Calculations on LiNaSe (space group No. 194) with r2SCAN+U ΔSCF, scaled to measurement yield an absorption energy E_abs of the lowest Eu²⁺ 4f→5d transition of 2.61 eV and a Eu²⁺ 5d–4f emission energy of 2.38 eV.
With mBJ, we obtain for Y2MgTe4 (space group Fd-3m) a calculated E_g^dir − E_g (mBJ) of 0.00 eV.
With VASP (PBEsol, Makov-Payne), we obtain for the Sn dopant in Al₂₀Ga₂₈N₄₈ under an applied strain of +2% an energy depth of the (+/−) defect level of -0.541 eV, a defect correlation energy U of 1.16 eV and a defect photoionization energy of 0.620 eV.
Calculations on the Si-terminated (111) surface of cubic (3C) SiC functionalized with bromine with VASP (PBE) (remark: counted from the hydrogen-terminated face) yield a change in surface stress of -10.5 N/m.